First-principles data

Crystal	Symmetry	System	Method	Remark	Result
Si2CGe (110)	Fmm2, #42	6.5-Å-thick slab	TASK	-	theoretical smallest direct gap 0.481 eV
HfCu2In (110)	Fm-3m, #225	6.7-Å-thick slab	r2SCAN meta-GGA	-	average nearest-neighbor distance 2.718 Å; film thickness measured between the outermost atomic centers 4.830 Å; minimum distance between any two atoms 2.692 Å
MgLaRhSi2	I-4m2	(100) surface, 8.2 Å film	HSE06 hybrid DFT	-	theoretical bandgap energy 0.00 eV
Cu10Sn5Te13I2	Cm, #8	pair in the middle configuration	BEEF-vdW	doubtful: it includes the strain energy of another functional's geometry	pair association energy (negative favors association) -0.511 eV